Simulation summary

Formula  Symmetry  System  Theory  Remark  Substitution energy [eV]
rhombohedral TaScMg2O6  #146  Zr incorporated on the Sc sublattice, on 1 of 4 sublattice sites  HSE06  doubtful: it includes the strain energy of another functional's geometry  2.29
Pb3O4  Pbam  Zn substituting for Pb (site 2 of 2), 1 in 12  PBEsol  -  0.21
delta-Al3FeSi2  #60  Co incorporated on the Fe sublattice, on 1 of 4 sublattice sites  MS-B86bl  -  -0.24
monoclinic AlIn7P2Sb6  #6  Ti incorporated on the In sublattice (site 3 of 7), on 1 of 14 sublattice sites  HSE06  doubtful: it includes the strain energy of another functional's geometry  0.16
trigonal Al3FeTi3Si2  #157  Ga incorporated on the Si sublattice, on 1 of 6 sublattice sites  r2SCAN  -  0.17
tetragonal CoRu3V4  #123  Fe incorporated on the Ru sublattice (8-fold site), on 1 of 12 sublattice sites  r²SCAN+rVV10  -  0.37
hexagonal Mo3TiN4  #194  S incorporated on the N sublattice (next to 6 Mo), on 1 of 16 sublattice sites  HSE06  doubtful: it includes the strain energy of another functional's geometry  1.72
cubic Ga2V3N  #213  F incorporated on the N sublattice, on 1 of 4 sublattice sites  mBEEF  doubtful: it includes the strain energy of another functional's geometry  1.07